r2SCAN meta-GGA predicts that Ho3Ga2 [I4/mcm] has a mean Bader basin volume (Ho) of 19.4 Å³ and a mean Bader basin volume (Ga) of 31.8 Å³.

r2SCAN meta-GGA gives α-ThP2O7 a mean Bader basin volume (Th) of 18.7 Å³, a mean Bader basin volume (P) of 2.8 Å³ and a mean Bader basin volume (O) of 18.7 Å³.

r2SCAN meta-GGA gives BaPd4B [P6/mmm] a mean Bader basin volume (Ba) of 22.9 Å³, a mean Bader basin volume (Pd) of 18.4 Å³ and a mean Bader basin volume (B) of 7.5 Å³.

r2SCAN meta-GGA gives RbK3Sb2O5 [Cm] a mean Bader basin volume (Rb) of 27.4 Å³, a mean Bader basin volume (K) of 20.6 Å³, a mean Bader basin volume (Sb) of 28.1 Å³ and a mean Bader basin volume (O) of 19.0 Å³.

r2SCAN meta-GGA predicts that monoclinic Ba2Pd6AuSb [C2/m] has a mean Bader basin volume (Ba) of 26.8 Å³, a mean Bader basin volume (Pd) of 21.7 Å³, a mean Bader basin volume (Au) of 25.3 Å³ and a mean Bader basin volume (Sb) of 23.5 Å³.

r2SCAN meta-GGA gives Y2AuIn [Fm-3m] a mean Bader basin volume (Y) of 16.9 Å³, a mean Bader basin volume (Au) of 33.0 Å³ and a mean Bader basin volume (In) of 33.2 Å³.

r2SCAN meta-GGA gives monoclinic Ti2V4In3C3 [C2/c] a mean Bader basin volume (Ti) of 9.8 Å³, a mean Bader basin volume (V) of 10.3 Å³, a mean Bader basin volume (In) of 23.2 Å³ and a mean Bader basin volume (C) of 12.0 Å³.

r2SCAN+rVV10 predicts that orthorhombic MnSbTe3 [Pnma] has a mean Bader basin volume (Mn) of 13.2 Å³, a mean Bader basin volume (Sb) of 27.3 Å³ and a mean Bader basin volume (Te) of 35.7 Å³.

r2SCAN+rVV10 predicts that tetragonal Ca2As2Te [I4/mmm] has a mean Bader basin volume (Ca) of 14.2 Å³, a mean Bader basin volume (As) of 26.9 Å³ and a mean Bader basin volume (Te) of 44.3 Å³.

r2SCAN meta-GGA gives tetragonal Sc2ZrPt9 [P4/mmm] a mean Bader basin volume (Sc) of 9.2 Å³, a mean Bader basin volume (Zr) of 11.3 Å³ and a mean Bader basin volume (Pt) of 17.9 Å³.

r2SCAN+U predicts that double perovskite Ba2MnMoO6 has a mean Bader basin volume (Ba) of 21.6 Å³, a mean Bader basin volume (Mn) of 9.4 Å³, a mean Bader basin volume (Mo) of 8.2 Å³ and a mean Bader basin volume (O) of 12.8 Å³.

r2SCAN meta-GGA gives cubic Pa(BH4)3 [Fm-3c] a mean Bader basin volume (Pa) of 20.1 Å³, a mean Bader basin volume (B) of 3.6 Å³ and a mean Bader basin volume (H) of 9.9 Å³.

r2SCAN+U predicts that NaSr2PuO6 [P21/c] has a mean Bader basin volume (Na) of 7.8 Å³, a mean Bader basin volume (Sr) of 17.0 Å³, a mean Bader basin volume (Pu) of 12.7 Å³ and a mean Bader basin volume (O) of 15.4 Å³.

r2SCAN meta-GGA gives monoclinic CdHfGeO5 [C2/c] a mean Bader basin volume (Cd) of 15.7 Å³, a mean Bader basin volume (Hf) of 9.8 Å³, a mean Bader basin volume (Ge) of 7.8 Å³ and a mean Bader basin volume (O) of 14.4 Å³.

r2SCAN meta-GGA gives tetragonal La2Co4GeSi3 [P4mm] a mean Bader basin volume (La) of 20.3 Å³, a mean Bader basin volume (Co) of 14.0 Å³, a mean Bader basin volume (Ge) of 18.5 Å³ and a mean Bader basin volume (Si) of 16.5 Å³.

r2SCAN meta-GGA predicts that NdRuSi2 [P21/m] has a mean Bader basin volume (Nd) of 19.5 Å³, a mean Bader basin volume (Ru) of 20.3 Å³ and a mean Bader basin volume (Si) of 17.1 Å³.

r2SCAN+rVV10 predicts that monoclinic Na2TlIn3I6 [C2/m] has a mean Bader basin volume (Na) of 10.5 Å³, a mean Bader basin volume (Tl) of 33.0 Å³, a mean Bader basin volume (In) of 32.5 Å³ and a mean Bader basin volume (I) of 51.9 Å³.

r2SCAN meta-GGA predicts that orthorhombic ZrPtSi [Pnma] has a mean Bader basin volume (Zr) of 13.5 Å³, a mean Bader basin volume (Pt) of 21.2 Å³ and a mean Bader basin volume (Si) of 14.4 Å³.

r2SCAN meta-GGA gives Ag3Bi3TiS8 [R-3m] a mean Bader basin volume (Ag) of 18.9 Å³, a mean Bader basin volume (Bi) of 21.9 Å³, a mean Bader basin volume (Ti) of 9.3 Å³ and a mean Bader basin volume (S) of 25.9 Å³.

r2SCAN meta-GGA gives monoclinic Zr2Au6Al [C2/m] a mean Bader basin volume (Zr) of 13.0 Å³, a mean Bader basin volume (Au) of 21.4 Å³ and a mean Bader basin volume (Al) of 9.1 Å³.

r2SCAN meta-GGA gives monoclinic ScO2 [C2/m] a mean Bader basin volume (Sc) of 8.4 Å³ and a mean Bader basin volume (O) of 11.6 Å³.

r2SCAN meta-GGA gives monoclinic Ta6NbMo2 [C2/m] a mean Bader basin volume (Ta) of 17.4 Å³, a mean Bader basin volume (Nb) of 16.2 Å³ and a mean Bader basin volume (Mo) of 18.3 Å³.

r2SCAN+rVV10 predicts that orthorhombic CsAuUS3 [Cmcm] has a mean Bader basin volume (Cs) of 35.7 Å³, a mean Bader basin volume (Au) of 22.3 Å³, a mean Bader basin volume (U) of 19.3 Å³ and a mean Bader basin volume (S) of 28.3 Å³.

r2SCAN meta-GGA predicts that orthorhombic Cu2PSe3 [Imm2] has a mean Bader basin volume (Cu) of 15.1 Å³, a mean Bader basin volume (P) of 17.3 Å³ and a mean Bader basin volume (Se) of 25.3 Å³.